Simulation summary

At the PBEsol on HSE06 geometries level, the mean line of the regular N atoms inside the GaN in a stack of Al2SiO5/GaN(0001) (remark: one small model of the interface) shows a standard deviation over atoms of the initial-state N 1s shift of 0.06 eV.